{"compound": "InGa2Sn", "space_group": "P4/nmm", "system": "neutral vacancy on the Sn sublattice, 32-site supercell, all Δμ = 0 relative to the elemental phases", "method": "rMS-RPBEl", "remark": "doubtful: it includes the strain energy of another functional's geometry", "formation energy [eV]": 0.21}
{"compound": "Sc4Ru3In", "space_group": "P4/mmm", "system": "neutral vacancy on the Sc sublattice, cell size N_atoms = 32", "method": "DFT (r2SCAN)", "density of states within about 0.4 eV of the Fermi level [states/eV per atom]": 0.552}
{"compound": "WMoCr", "space_group": "P4/nmm", "system": "(100) face, t_film = 7.6 Å", "method": "DFT (LDA)", "work function [eV]": 4.34}
{"compound": "Hf2Mo2C3", "space_group": "P-1", "system": "neutral vacancy on the C sublattice (next to 4 Hf and 2 Mo), cell size N_atoms = 35", "method": "DFT-PBEsol", "density of states within about 0.4 eV of the Fermi level [states/eV per atom]": 0.406}
{"compound": "BiAl3O6", "space_group": "C2", "method": "SevenNet-0 (machine-learned potential)", "bulk modulus [GPa]": 69}
{"compound": "Nb2AgF12", "space_group": "P-1", "system": "sheet, 1 layer", "method": "PET-MAD-S 1.6 (machine-learned potential)", "remark": "doubtful: it includes the strain energy of another functional's geometry", "formation energy [eV/atom]": -2.92}
{"compound": "Y3Ir7Ni2", "space_group": "C2/m", "system": "neutral Ir vacancy (7-fold site), 36-atom cell, from the pure elements", "method": "DFT (r2SCAN)", "formation energy [eV]": 2.05}
{"compound": "Ba3Mg4La", "space_group": "P4/mmm", "system": "Ca substituting for La, substitution level 1/4", "method": "hybrid DFT (HSE06)", "density of states within about 0.4 eV of the Fermi level [states/eV per atom]": 0.815}